DFT results

| Crystal | Symmetry | System | Method | Calculated smallest direct gap [eV] |
|---|---|---|---|---|
| Tl2MgCl2I2 | I4/mmm | at 1.5 GPa | AK13 | 4.654 |